First-principles data

* InAg2Sb (space group #25): PET-OMAD-S (machine-learned potential) (remark: doubtful: the cell and its end members may not have kept one structure) mixing energy relative to Ag3Sb and In3Sb in the Pmm2 structure 15.09 meV per atom